{"formula": "ilmenite-type TiSnO₃", "sg": "R3̄, rhombohedral", "case": "(0001)-oriented surface", "xc": "r2SCAN", "ionization energy [eV]": 5.11}
{"formula": "Li₂C₂", "sg": "Immm, orthorhombic", "case": "(101)-oriented surface", "xc": "r2SCAN", "ionization energy [eV]": 5.72}
{"formula": "NaCrSe₂", "sg": "R3̄m, rhombohedral", "case": "(101̄4)-oriented surface", "xc": "r2SCAN", "ionization energy [eV]": 4.84}
{"formula": "TaNb₂N₅", "sg": "C2/m, monoclinic", "case": "(001)-oriented surface", "xc": "r2SCAN", "ionization energy [eV]": 6.92}
{"formula": "LiNbN₂", "sg": "R3̄m, rhombohedral", "case": "(0001)-oriented surface", "xc": "r2SCAN", "ionization energy [eV]": 3.42}
{"formula": "RbSb", "sg": "P212121", "case": "(101) surface", "xc": "r²SCAN+rVV10", "ionization energy [eV]": 2.40}
{"formula": "Cs₂BaTiSe₅", "sg": "P2₁, monoclinic", "case": "(001)-oriented surface", "xc": "r²SCAN+rVV10", "ionization energy [eV]": 3.08}
{"formula": "wurtzite AlAs", "case": "(101̄0)-oriented surface", "xc": "r2SCAN", "ionization energy [eV]": 5.59, "experiment": "AlAs (F-43m): ionisation energy = 6 eV"}